DFT results

We ran LAK on r2SCAN geometries on an O atom (bonded to 3 In at 2.06 to 2.12 Å) in amorphous multicomponent oxide with In, Ga and Zn cations in a mole ratio of 5:1:6 (melt-quench model no. 7, without defects) (remark: such values missed their lab check; a learned potential made the glass) and found that its electric quadrupole coupling constant C_Q of the O-17 nucleus is 4.54 MHz. We ran LAK on r2SCAN geometries on a Ga atom (bonded to 5 O at 1.82 to 2.05 Å) in amorphous multicomponent oxide with In, Ga and Zn cations in a mole ratio of 3:2:1 (melt-quench model no. 7, without defects) (remark: such values missed their lab check; a learned potential made the glass) and found that its ⁷¹Ga quadrupolar coupling constant C_Q is 10.9 MHz.